| crystal | space group | functional | remark | result |
|---|---|---|---|---|
| Zn6S2SeTe3 | P3m1, no. 156 | PET-OMat-S (machine-learned potential) | - | C44 20.32 GPa; Poisson's ratio (Voigt–Reuss–Hill average) 0.294; speed of sound (longitudinal, polycrystalline) 4.027 km s⁻¹; vt (polycrystal) 2.174 km s⁻¹; Debye temperature ΘD from the average sound velocity 245.8 K |
| W4Nb3 | R-3m, no. 166 | PET-OMAD-S (machine-learned potential) | - | C44 82.12 GPa; Poisson's ratio (Voigt–Reuss–Hill average) 0.344; speed of sound (longitudinal, polycrystalline) 4.758 km s⁻¹; vt (polycrystal) 2.321 km s⁻¹; Debye temperature ΘD from the average sound velocity 305.3 K |
| Cd5HgSTe5 | P3m1, no. 156 | DFT (PBEsol) | - | C44 11.57 GPa; Poisson's ratio (Voigt–Reuss–Hill average) 0.358; speed of sound (longitudinal, polycrystalline) 3.160 km s⁻¹; vt (polycrystal) 1.485 km s⁻¹; Debye temperature ΘD from the average sound velocity 155.8 K |
| LaMo2Si2N | I4/mmm | SevenNet-l3i5 (machine-learned potential) | doubtful: the cell is unstable against strain in DFT | C44 62.20 GPa; Poisson's ratio (Voigt–Reuss–Hill average) 0.398 |
| In2AlNP2 | I-4m2 | PET-OMAD-S (machine-learned potential) | - | C44 50.90 GPa; Poisson's ratio (Voigt–Reuss–Hill average) 0.299; Vickers hardness predicted by an empirical model 6.145 GPa; speed of sound (longitudinal, polycrystalline) 5.572 km s⁻¹; vt (polycrystal) 2.984 km s⁻¹; Debye temperature ΘD from the average sound velocity 364.7 K |
| Pb2C | I-4m2, no. 119 | MACE-MPA-0 (machine-learned potential) | doubtful: the cell is unstable against strain in DFT | C44 1.62 GPa; Poisson's ratio (Voigt–Reuss–Hill average) 0.414 |
| ordered YSc0.5In0.5N2 | P4/mmm, no. 123 | MACE-MPA-0 (machine-learned potential) | - | C44 118.4 GPa; Poisson's ratio (Voigt–Reuss–Hill average) 0.204; speed of sound (longitudinal, polycrystalline) 7.244 km s⁻¹; vt (polycrystal) 4.419 km s⁻¹; Debye temperature ΘD from the average sound velocity 608.9 K |
| K2CaMgAs2 | P-4m2 | PET-OMat-S (machine-learned potential) | - | C44 10.33 GPa; Poisson's ratio (Voigt–Reuss–Hill average) 0.249; speed of sound (longitudinal, polycrystalline) 4.049 km s⁻¹; vt (polycrystal) 2.341 km s⁻¹; Debye temperature ΘD from the average sound velocity 247.6 K |
| chalcopyrite magnesium germanium phosphide | - | PET-OMAD-S (machine-learned potential) | - | C44 41.28 GPa; Poisson's ratio (Voigt–Reuss–Hill average) 0.306; speed of sound (longitudinal, polycrystalline) 5.970 km s⁻¹; vt (polycrystal) 3.157 km s⁻¹; Debye temperature ΘD from the average sound velocity 375.3 K |
| Ga7P3As2Sb2 | R3m, no. 160 | GFN1-xTB (tight binding) | - | C44 21.88 GPa; Poisson's ratio (Voigt–Reuss–Hill average) 0.314; Vickers hardness predicted by an empirical model 3.909 GPa; speed of sound (longitudinal, polycrystalline) 4.516 km s⁻¹; vt (polycrystal) 2.352 km s⁻¹; Debye temperature ΘD from the average sound velocity 269.1 K |
| CdMg6S7 | R3m, no. 160 | SevenNet-0 (machine-learned potential) | - | C44 18.45 GPa; Poisson's ratio (Voigt–Reuss–Hill average) 0.325; speed of sound (longitudinal, polycrystalline) 5.804 km s⁻¹; vt (polycrystal) 2.959 km s⁻¹; Debye temperature ΘD from the average sound velocity 344.4 K |
| WPtCd | P4/nmm, no. 129 | MACE-MPA-0 (machine-learned potential) | - | C44 9.53 GPa; Poisson's ratio (Voigt–Reuss–Hill average) 0.401; speed of sound (longitudinal, polycrystalline) 3.366 km s⁻¹; vt (polycrystal) 1.371 km s⁻¹; Debye temperature ΘD from the average sound velocity 179.5 K |
| Pd4AgGaP | P4/mmm, no. 123 | PET-OMat-S (machine-learned potential) | - | C44 46.65 GPa; Poisson's ratio (Voigt–Reuss–Hill average) 0.345; speed of sound (longitudinal, polycrystalline) 4.654 km s⁻¹; vt (polycrystal) 2.263 km s⁻¹; Debye temperature ΘD from the average sound velocity 303.4 K |
| AuHg2InTe4 | I-42m | DFT (PBEsol) | - | C44 21.98 GPa; Poisson's ratio (Voigt–Reuss–Hill average) 0.351; speed of sound (longitudinal, polycrystalline) 2.956 km s⁻¹; vt (polycrystal) 1.415 km s⁻¹; Debye temperature ΘD from the average sound velocity 146.8 K |
| ordered PbS0.2Se0.6Te0.2 | R3m, no. 160 | SevenNet-l3i5 (machine-learned potential) | - | C44 32.78 GPa; Poisson's ratio (Voigt–Reuss–Hill average) 0.293; speed of sound (longitudinal, polycrystalline) 3.065 km s⁻¹; vt (polycrystal) 1.659 km s⁻¹; Debye temperature ΘD from the average sound velocity 176.5 K |
| In7P2As2Sb3 | I-4m2, no. 119 | PET-MAD-S 1.6 (machine-learned potential) | - | C44 32.90 GPa; Poisson's ratio (Voigt–Reuss–Hill average) 0.297; Vickers hardness predicted by an empirical model 3.682 GPa; speed of sound (longitudinal, polycrystalline) 3.951 km s⁻¹; vt (polycrystal) 2.122 km s⁻¹; Debye temperature ΘD from the average sound velocity 226.4 K |